Task: estimate the r2SCAN meta-GGA result for a Mg substitutional on In (MgIn) (site 2 of 6) in indium aluminum phosphide In$_6$AlP$_7$ (R3m) (1 of 18 replaced).
Answer: calculated width of the largest electronic gap close to E$_F$ 1.252 eV and calculated highest occupied to lowest unoccupied eigenvalue gap 0.000 eV